Simulation summary

r2SCAN predicts that Au$_{2}$Nb$_{5}$Zr in P-4m2, no. 115 has an atomic volume of 18 Å³ per atom. PET-MAD-S 1.6 (machine-learned potential) gives Zr2C in P-3m1 an atomic volume of 18 Å³ per atom.